## Cl_O in low-density a-InGaZnO4 (5.53 g/cm³), Fermi level at the conduction band minimum, against ½Cl2 and ½O2
HSE06 (relaxed in HSE06) results
remark: a learned potential made the glass; not checked against measurements; some of its traps are shallow in r2SCAN, and may ionise in a larger cell
σ(E_f) over sites, q = -1: 0.65 eV